[LAK on r²SCAN geometries] amorphous ternary oxide containing gallium and zinc in a mole ratio of 5 to 1, O atom (bonded to 2 Ga and 1 Zn; 2.99 Å from the defect) at an O vacancy (charge +2; the missing O was bonded to 3 Ga; nearest metals Ga at 2.0 Å, Ga at 2.2 Å, Ga at 2.2 Å, Ga at 3.1 Å and Ga at 3.6 Å) (remark: such values missed their lab check; a learned potential made the glass): ¹⁷O quadrupolar coupling constant C_Q = 5.07 MHz
[r2SCAN] a-In–Ga–Zn–O with cation ratio In:Ga:Zn = 2:3:1, O atom (bonded to 1 In, 1 Ga and 1 Zn; to 1 In and 2 Ga without the defect; 3.79 Å from the defect) at an O vacancy (charge 0; the missing O was bonded to 2 Ga and 1 Zn; nearest metals Ga at 0.9 Å, Ga at 2.0 Å, Zn at 2.2 Å, Zn at 2.9 Å and Ga at 3.2 Å) (remark: such values missed their lab check; a learned potential made the glass; includes a lasting rearrangement of the glass): ¹⁷O quadrupolar coupling constant C_Q = -4.29 MHz, quadrupole asymmetry parameter η = 0.89
[LAK on r²SCAN geometries] amorphous In-Ga-Zn oxide (In:Ga:Zn = 1:4:1), O atom (bonded to 1 In, 1 Ga and 2 Zn; 3.90 Å from the defect) at interstitial H (charge +1; as a hydroxyl; nearest metals Ga at 2.4 Å, Ga at 2.4 Å, Zn at 2.4 Å, Ga at 2.8 Å and Zn at 3.1 Å) (remark: such values missed their lab check; a learned potential made the glass): ¹⁷O quadrupolar coupling constant C_Q = 1.79 MHz
[LAK on r²SCAN geometries] amorphous ternary oxide containing indium and gallium in a mole ratio of 2 to 1, O atom (bonded to 1 In and 2 Ga at 1.83 to 2.25 Å), defect-free quenched configuration #8 (remark: such values missed their lab check; a learned potential made the glass): ¹⁷O quadrupolar coupling constant C_Q = 5.15 MHz
[LAK on r²SCAN geometries] a-In–Ga–Zn–O with cation ratio In:Ga:Zn = 5:1:6, O atom (bonded to 3 In and 1 Zn; 2.74 Å from the defect) at interstitial H (charge -1; as a hydroxyl; nearest metals Zn at 2.6 Å, In at 2.7 Å, Ga at 2.8 Å, In at 2.9 Å and In at 2.9 Å) (remark: such values missed their lab check; a learned potential made the glass; it may ionize in a larger cell; metals trap two of the electrons, and in HSE06 such forms are almost never as stable as charge +1): ¹⁷O quadrupolar coupling constant C_Q = -3.01 MHz
[r2SCAN] InGaZnO4 (amorphous), O atom (bonded to 1 In and 2 Ga; 2.56 Å from the defect) at an O vacancy holding one H (charge -1; as H on metal; the missing O was bonded to 1 In, 1 Ga and 1 Zn; nearest metals Ga at 1.7 Å, Zn at 1.7 Å, In at 2.4 Å, Ga at 2.6 Å and In at 2.9 Å) (remark: such values missed their lab check; a learned potential made the glass; it may ionize in a larger cell; metals trap two of the electrons, and in HSE06 such forms are almost never as stable as charge +1): ¹⁷O quadrupolar coupling constant C_Q = 5.62 MHz, quadrupole asymmetry parameter η = 0.41
[LAK on r²SCAN geometries] amorphous In-Zn oxide (In:Zn = 5:1), O atom (bonded to 4 In; 3.06 Å from the defect) at an O vacancy (charge +2; the missing O was bonded to 3 In; nearest metals In at 2.3 Å, In at 2.5 Å, In at 2.8 Å, In at 3.2 Å and In at 3.2 Å) (remark: such values missed their lab check; a learned potential made the glass; the sign means little, as η is near 1): ¹⁷O quadrupolar coupling constant C_Q = 2.15 MHz
[r2SCAN] amorphous Ga-Zn oxide (Ga:Zn = 1:1), O atom (bonded to 2 Ga and 1 Zn; 3.75 Å from the defect) at an O vacancy with one H 2.2 Å away (charge -1; as H on metal; the missing O was bonded to 1 Ga and 3 Zn; the metals nearest to the vacant site are Zn at 1.5 Å, Zn at 1.9 Å, Zn at 2.1 Å, Ga at 2.3 Å and Ga at 3.4 Å) (remark: such values missed their lab check; a learned potential made the glass; the structure isn't a minimum in HSE06; metals trap two of the electrons): ¹⁷O quadrupolar coupling constant C_Q = 5.71 MHz, quadrupole asymmetry parameter η = 0.13